MgCo₄O₈ (C2/m) was studied in r2SCAN+U, where its volume equals 10.1 Å³ per atom.

C18H18N4O10S2 (P-1) was studied in r2SCAN+rVV10, where its volume equals 9.5 Å³ per atom.

GdSb₂ (Cmce) was studied in r2SCAN+rVV10, where its volume equals 27.9 Å³ per atom.

YZnAl (P6̄m2) was studied in r²SCAN, where its volume equals 20.6 Å³ per atom.

Pb₄SnSe₅ (R3̄m) was studied in r2SCAN+rVV10, where its volume equals 28.5 Å³ per atom.

Within r2SCAN+U, RaCrP2O7 (P-1) is found to have a volume of 13.8 Å³ per atom.

Within r2SCAN+rVV10, NaCaInBr₄ (Imma) is found to have a volume of 33.3 Å³ per atom.

Ca6PtAu5 (Cmmm) was studied in r²SCAN, where its volume equals 22.9 Å³ per atom.

Within r2SCAN+rVV10, Rb₃HoSc₂Te₆ (C2/m) is found to have a volume of 34.5 Å³ per atom.

Within r²SCAN, Y₂MoCoSi₂C (Cm) is found to have a volume of 16.5 Å³ per atom.

Rb2CrSnF6 (C2/m) was studied in r2SCAN+U, where its volume equals 17.6 Å³ per atom.

LiTl₂Rh₃F₁₂ (R3̄m) was studied in r²SCAN, where its volume equals 15.0 Å³ per atom.